ScWC2 (P63/mmc), (10-12) surface by r²SCAN -> surface energy 1.97 J/m2
Pb3Ti5 (Cmcm), (201) slab by r²SCAN -> surface energy 1.12 J/m2